Crystal; Symmetry; System; Theory; Result
LiAlN; P3̄m1; -; r²SCAN; K_0 110 GPa
Ag₁₀Si₄O₁₃; P1̄; (010) face; r²SCAN; specific surface energy 0.68 J m⁻²
cobalt aluminate spinel; -; (100) face; r²SCAN; valence band maximum below the vacuum level 4.58 eV
Mn4H17P9O23; P1; -; r2SCAN+U+rVV10; formation enthalpy -1.56 eV/atom
Ni₂MoO₆; P321; -; r2SCAN+U; K_0 177 GPa
Ni₈Al₁₅SiO₃₂; Cmm2; -; r²SCAN; mean atomic volume 9.2 Å³ per atom
CaY3Sb4S12; Pm; (10-1) surface; PET-MAD; non-dissociative H₂O adsorption energy for structures optimised and evaluated with a machine-learning interatomic potential -1.02 eV
CuAlTeS; Cc; -; HSE06 with spin-orbit coupling; calculated electronic band gap 2.27 eV